Q: What does RPBE give for a 5-atom Fe cluster on bare NiAl(110) (unreacted with the surface) (remark: the same calculation in r2SCAN+rVV10 missed its lab check)?
A: The flat-lying to heaped or upright conversion energy is -0.04 eV.